DFT results

NiCoLaP₂ [I-4m2]
functional: PBEsol
frequency of the lowest Γ-point optical mode (negative values denote imaginary frequencies): 122.7 1/cm